DFT results

clean RuAl(110) slab, C atom (in C8H12Pt; bonded to 3 H and Pt) of reacted Pt(MeCp)Me3 (split into C8H12Pt (on Al and Ru), CH3 (on Al and Ru) and H (on Ru)), adsorbate coverage of 1.00 per nm² by PBEsol ΔSCF on r2SCAN+rVV10 geometries (remark: not checked against measurements; other products may be lower) => C 1s core-level shift with respect to C bound to 3 H and Pt in gaseous Pt(MeCp)Me3 after adding the adsorbate-free surface's work function -1.14 eV
wurtzite GaN, Ge-on-N substitution, total magnetic moment 1 μB for q = 0 and 0 μB for q = -1 by r2SCAN + one-dimensional multiphonon theory with HSE06 coupling (remark: from an extrapolated curve; other routes probably dominate; such values missed their lab check badly, and real capture can be far faster) => direct MPE hole capture cross section at room temperature (initial charge -1) 2e-17 cm²
clean (110) surface of tungsten, (cyclopentadienyl)tris(dimethylamido)hafnium adsorbed on a full inhibitor layer of octylphosphonic acid (bound by OctPO3H2 → PC8H18O3* + ½ H2; 5.4 per nm²), less one molecule per cell,, slab cell with a surface area of 1.48 nm² by r2SCAN+rVV10 (remark: the reference layer relaxed to a lower form) => shortest distance from the molecule's Hf to an inhibitor's H 3.33 angstrom, vertical position of the precursor's Hf atom relative to the topmost non-hydrogen atom of the unperturbed layer, positive above 2.9 angstrom, q_Bader of the adsorbed molecule 0.02 e
GaBr2 + Cl⁺ + 2e⁻ channel in the electron ionization of gas-phase GaClBr2 by ωB97M-V//ωB97X-D3(BJ) (remark: not checked against measurements) => 0 K thermochemical threshold energy 17.02 eV
F-terminated α-Al2O3(0001) (10.2 F/nm²), reaction Al(acac)2* + F* + Sn(acac)2(g) → Al(acac)3* + SnF(acac)(g) at a top Al atom (originally bonded to 3 F and 3 O), 1.37 nm² cell of a rebuilt version of the surface by HSE06-D3(BJ)//r2SCAN+rVV10 (remark: not checked against measurements; a state may be metastable; crowded by its periodic images; the starting site has a lower form; the surface has many rebuilt forms, and lower ones may exist) => ΔE_rxn for the ligand-uptake step -0.07 eV
HfZrO4 in Pc, N interstitial defect, ferroelectric orthorhombic phase with alternating (001) planes of Hf and Zr, q = +2, S = 1/2, near-C1 symmetry by PBEsol on HSE06 geometries => total spin population on the Hf atoms 0.04 electrons, total spin population on the N atoms 0.51 electrons, total spin population on the O atoms 0.45 electrons, total spin population on the Zr atoms 0.01 electrons
gas-phase dissociative ionization e⁻ + AlH2(OSiMe3) → AlH2 + OSiMe3⁺ (rearranged) + 2 e⁻ by ωB97M-V//ωB97X-D3(BJ) (remark: not checked against measurements) => 0 K thermochemical threshold energy 11.77 eV
pristine copper (100) substrate, Mo atom (in ClMoO2; bonded to 2 O and Cl, and to Cu of the surface) of reacted MoO2Cl2 (split into ClMoO2 (on Cu) and Cl (on Cu)), adsorbate coverage of 0.99 per nm² by RPBE ΔSCF on r2SCAN+rVV10 geometries (remark: not checked against measurements; other products may be lower; less sure for a transition metal in a compound) => work-function-corrected Mo 3d5/2 BE shift (adsorbate-free surface Φ added) relative to Mo coordinated by 2 O and 2 Cl in gas-phase MoO2Cl2 -5.58 eV
beta-Si3N4 in P63/m, complex of a C-on-Si substitution and a vacancy on the Si sublattice, charge 0, spin 1, about C1 symmetry, nucleus: N with 1 N at 1.37 Å and 2 Si at 1.84 to 1.85 Å, 3.12 Å from the atom with the most spin by hybrid DFT (HSE06) (remark: the ground state is unsure) => p-projected spin magnetization within the atom's PAW sphere 0.316 electrons
Si0.5Ge0.5(100)(2×1) surface with one hydrogen atom bonded to each end of every dimer, Cl atom (bonded to Al; one of 3 alike) of intact adsorbed AlCl3, adsorbate coverage of 0.82 per nm² by PBEsol ΔSCF on r2SCAN+rVV10 geometries (remark: its lab check passed, but had no case like this; one random arrangement of the alloy) => Cl 2p3/2 core ionization energy (relative to the vacuum level of the surface with no adsorbate, calibrated using one experimental peak) 203.81 eV
the gas-phase dissociative electron attachment e⁻ + GeF4(NH3) → GeF4⁻ + NH3 by B2GP-PLYP-D3(BJ)//ωB97X-D3(BJ) (remark: not checked against measurements) => 0 K thermochemical threshold energy -0.67 eV
amorphous In-Ga-Zn oxide (In:Ga:Zn = 1:3:6), O atom (bonded to 1 Ga and 3 Zn; 2.90 Å from the defect) at interstitial H (charge +1; as a hydroxyl; nearest metals Zn at 2.5 Å, Zn at 2.5 Å, Zn at 2.5 Å, In at 2.6 Å and Zn at 3.1 Å) by HSE06 on r2SCAN geometries (remark: such values missed their lab check; a learned potential made the glass; the sign means little, as η is near 1) => ¹⁷O quadrupolar coupling constant C_Q 1.64 MHz